monoclinic LiCuMgCrO$_4$ (No. 10) | r²SCAN+U | mass density: 4.79 g/cm^3 | decomposition energy (negative if stable): 49 meV atom⁻¹
orthorhombic CoMn$_2$O$_5$ (No. 63) | r²SCAN+U | maximum local magnetic moment: 3.00 μB | magnetization: 0.00 T | magnitude of the spin polarization at the Fermi level: 0.00 % | magnetic energy difference ΔE = E$_{other}$ − E$_{FM}$ (lowest-energy other order): -50 meV per magnetic atom
monoclinic LiBa$_4$GaSb$_4$ (No. 4) | r²SCAN+rVV10 | net magnetic moment μ: 0.00 Bohr magnetons per atom
Al3Sn2F17 (Cm) | DFT (r2SCAN) | formation energy: -3.26 eV atom⁻¹